At the r²SCAN+SOC level, LiNaK2SSe (Pmm2) shows an energy relative to the composition-weighted average of K2Li2SSe and K2Na2SSe in their P4mm forms of 25.18 meV/atom.